DFT results

Calculations on polar orthorhombic (Pca21) ZrO2 with Ta on 3.12% of the cation sites and N on 1.56% of the anion sites (stress-free, one quasi-random Zr31TaO63N cell, uniform polarization reversal with the polar and spacer layers swapping roles) with DFT-LDA (remark: not checked against measurements) yield a relative energy of the reversed state (initial state = 0, dopants not redistributed) of 6.6 meV per formula unit and a spontaneous polarisation along c, taken as half the switched charge of 57.0 μC/cm2.
With r2SCAN meta-GGA, we obtain for a Zn atom (neighbours O at 1.95, 1.95, 1.99 and 2.03 Å; nearest metal Ga at 2.93 Å; 2.83 Å from the defect) at interstitial H (charge 0; as H on metal; nearest metals Zn at 1.8 Å, Zn at 1.9 Å, Zn at 2.8 Å, Zn at 3.1 Å and Ga at 3.3 Å) in amorphous Ga-Zn-O with Ga:Zn = 2:1 (remark: a learned potential made the glass; the isotropic part lacks core polarization; this form is never the stable one in HSE06) an isotropic HFCC of ⁶⁷Zn of -3.6 MHz, a principal ⁶⁷Zn hyperfine coupling constant of smallest magnitude of -3.3 MHz, a principal ⁶⁷Zn HFCC (middle in magnitude) of -3.5 MHz and a largest-magnitude ⁶⁷Zn A-tensor principal component of -3.9 MHz.
With DFT (PBEsol), we obtain for the band of the Ge-H stretch of GeH bonded to three Ge (2 modes per cell) at the reacting site after the step SiH2Cl2(g) → SiHCl2* + H* (at two bonded surface atoms (bare Ge and bare Ge)) on otherwise H-covered Ge(110) (1.4 nm² cell) (remark: not checked against measurements; the product may have lower forms) an absolute IR intensity A per cell (E-field perpendicular to the surface) of 16 km/mol.
With r2SCAN+rVV10, we obtain for the etch step (*N)2(*NH)SiF + HF(g) + iPrOH(g) → (*N)2SiF2···*NH2 + CH3(CH(CH3)(OH))(g) (HF adding across the Si-N back bond (to *NH), with iPrOH as the proton's relay) on β-Si₃N₄(0001) surface with 6.0 NH₂ and 6.0 NH groups per nm² (1.50 nm² surface cell) a bond length of the newly formed Si–F bond in the product state of 1.70 Å and a bond length of the newly formed N–H bond in the product state of 1.05 Å.
Calculations on an O atom (bonded to 4 In; 3.25 Å from the defect) at interstitial H (charge +1; as a hydroxyl; nearest metals In at 2.6 Å, In at 2.6 Å, In at 3.0 Å, In at 3.1 Å and In at 3.2 Å) in amorphous In-Ga-Zn-O (In:Ga:Zn = 10:1:1) with r2SCAN meta-GGA (remark: such values missed their lab check; a learned potential made the glass; includes a lasting rearrangement of the glass) yield a NQCC C_Q for ¹⁷O of 3.46 MHz and an EFG tensor asymmetry of 0.60.
With r2SCAN on r2SCAN+rVV10 geometries, we obtain for an Al atom (in CH4AlO; bonded to O and C, and to 2 O of the surface) of the adsorbed product of the step O-AlMe2* + H2O → O-AlMe(OH)* + CH4 (earlier: AlMe3 monomer binds at O-H and loses Me as CH4) on amorphous InGaZnO₄ with 6.9 OH groups/nm² (θ = 0.86 nm⁻²) (remark: one small patch, and a learned potential made the glass; the surface is metastable, as it has a lower form; the product may have lower forms) a Bader atomic charge q(Al) in the electronic ground state of 2.42 e, a final-state Bader charge of Al, including the core-hole charge of 2.75 e and a gain in QTAIM electron population of the adsorbate due to the core hole (exaggerates the charge transfer) of 0.27.
With PBE0-D3(BJ)/SMD//B3LYP-D4, we obtain for the aqueous cleavage of the Mo-O bond of MoO2(OH)-OMoO2OH (a cluster model of MoO3) by H2O2 (keeping its O-O bond) (3 further explicit waters, etchant at 1 mol/L, a path on which the metal first binds the new group) (remark: this method missed its lab check; in ωB97M-V/SMD it lies below a neighboring minimum, so is no barrier from that side; includes the metal's uptake of water; the metal may hold too few waters; forms with a further bridge, which can be much lower, were left out) a TS2 free energy referenced to the free reactants (H-transfer step, T = 25 °C) of 19.5 kJ mol⁻¹.
Calculations on the transition state for gas-phase ligand exchange between WF₆ and AlI₃ to give WF₅I and AlFI₂ (on the S = 0 spin surface) with ωB97X-V yield a length of the forming Al–F bond of 1.68 Å and a Mayer bond order between the bond-forming Al and F atoms of 0.94.